HfGe₂Si₃N₈ (C2/m, no. 12), Sn-for-Si substitution (6-fold site), substituted fraction x = 1/6 / MS1 (remark: doubtful: it includes the strain energy of another functional's geometry) / energy of substitution: 3.03 eV
Mg₅MnPt₆(001) (Immm, no. 71), film thickness 6.2 Å / PBEsol+DMFT / largest persistent d-electron local moment in the paramagnet: 3.914 Bohr magnetons / largest instantaneous d-electron local moment: 4.012 Bohr magnetons
Zr₂Ta₃Ge₄(100) (P2₁/c, no. 14), film thickness 13.0 Å / MS-PBEl / electronic density of states near the Fermi level (within about 0.2 eV): 0.432 states/eV per atom
PdSe6I2 (P-1), sheet, 1 layer / rVV10 (remark: doubtful: it relaxed to a cell whose proportions differ from the given one's by over 8%) / E_vac − E_CBM: 4.70 eV
Cs4ZnCdSb2H2 (Pm) / LDA / computed bandgap energy: 1.21 eV
Ca₃Gd₄O₉ (R3, no. 146), Sr-for-Ca substitution (site 3 of 3), substituted fraction x = 1/6 / HSE / computed max. energy gap near E_F: 4.962 eV / computed HOMO-LUMO gap: 4.962 eV / net magnetic moment of the simulation cell (spin only): 56 Bohr magnetons / maximum atom-resolved spin moment: 6.918 Bohr magnetons
Y2Pt6P (R-3m), (0001) surface, 22.7 Å film / GGA-PBEsol / surface energy σ: 1.16 J/m^2
La₃ZnIn₂(112̄0) (P3̄m1, no. 164), film thickness 8.1 Å / r2SCAN+SOC / work function: 3.31 eV
TiMo₂Al₂(100) (P4/mbm, no. 127), film thickness 13.5 Å / r²SCAN / work function: 4.21 eV
ordered RuGe₀.₁₂₅Si₀.₈₇₅ (P4/mmm, no. 123), neutral Si vacancy (site 5 of 5), 32-atom supercell, elemental reference states / HSE (remark: doubtful: it includes the strain energy of another functional's geometry) / formation energy E_f: 1.57 eV
Mg₂SeI₂, Sb-for-Se substitution in a sheet, substituted fraction x = 1/7 / HSE / unit-cell edge length a: 4.071 Å / vertical distance between the top and bottom atoms: 6.536 Å / avg. dopant–NN distance (6 neighbors): 2.928 Å / relative change in area per atom: 2.373 %
AgSn₅Sb₄ (I4/mmm, no. 139) / r²SCAN / unit-cell edge length a: 4.298 Å / c-axis lattice parameter: 30.27 Å / mass per unit volume: 7.058 g/cm3 / average distance from each atom to its closest neighbor: 2.993 Å / minimum atomic pair distance r_min: 2.888 Å
TiPt₂Al₄ (R3̄m, no. 166) / LDA (remark: doubtful: it includes the strain energy of another functional's geometry) / enthalpy of formation: -0.88 eV atom⁻¹
PtTa₂S₄Se₂ (C2/m, no. 12), ultrathin sheet, 2L / r2SCAN+D3(BJ) / cleavage energy E_cl: 0.47 J/m^2
Mg₃Y₃AuAgCu (P3, no. 143), neutral Ag-on-Mg antisite defect, 27-atom host supercell / LDA / electronic density of states near the Fermi level (within about 0.4 eV): 0.804 states/eV per atom
YZrZn4 (F-43m), neutral Y vacancy, 24-atom cell, from the pure elements / GGA-PBEsol / formation energy E_f: 2.01 eV
Fe₁₂Ir₂AlSn (P2/m, no. 10) / MACE-MPA-0 (machine-learned potential) / bulk elastic modulus: 176 GPa
TiRu₃Al₂(101̄0) (P3̄m1, no. 164), film thickness 11.1 Å / r²SCAN / work function: 4.40 eV
Ti₂VSi₃(010) (Amm2, no. 38), film thickness 5.6 Å / r²SCAN / electronic density of states near the Fermi level (within about 0.2 eV): 0.688 states/eV per atom
TiFe₃Al₂ (P4/mmm, no. 123) / r²SCAN / electronic density of states near the Fermi level (within about 0.2 eV): 0.550 states/eV per atom / spin polarization near E_F: -50.71 % / maximum atom-resolved spin moment: 1.916 Bohr magnetons
rhombohedral perovskite LaNiO₃, Sr-for-La substitution, substituted fraction x = 1/8 / GGA-PBEsol / electronic density of states near the Fermi level (within about 0.4 eV): 0.482 states/eV per atom / net magnetic moment of the simulation cell (spin only): 0.000 Bohr magnetons / maximum atom-resolved spin moment: 0.000 Bohr magnetons
Au4CuGa (Cmmm), (010) surface, 10.9 Å film / r2SCAN+rVV10 / surface energy σ: 1.19 J/m^2
Sc3SiSe2 (Immm), (001) surface, 11.5 Å film / HSE (remark: doubtful: it includes the strain energy of another functional's geometry) / surface energy σ: 0.80 J/m^2
ordered AlAs₀.₁₂₅Sb₀.₈₇₅ (P3m1, no. 156), Ge-for-Al substitution (site 6 of 8), substituted fraction x = 1/32 / N12 (remark: doubtful: the moment doesn't fit the electron count, so bands are partly filled on this k-mesh) / net magnetic moment of the simulation cell (spin only): 0.554 Bohr magnetons / maximum atom-resolved spin moment: 0.070 Bohr magnetons